Calculated properties

Ag₃PSe₄ (Pmn2₁, orthorhombic) was studied in r2SCAN meta-GGA, where its mean atomic volume equals 24 Å³ per atom.
A random mixed crystal of Ca₀.₆₂₅Sr₀.₃₇₅V₄O₉ (P4/n, tetragonal) was studied in r²SCAN+U, where its mean atomic volume equals 13 Å³ per atom.